DFT results

Task: estimate the HSE06+D3 result for monoclinic ordered Al0.25In0.5Ga0.25Se0.5S0.5 in #8 (remark: doubtful: it relaxed to a cell whose proportions differ from the given one's by over 8%).
Answer: mixing energy relative to In3GaSe2S2 and Al3GaSe2S2 in the Cm structure -6.840 meV atom⁻¹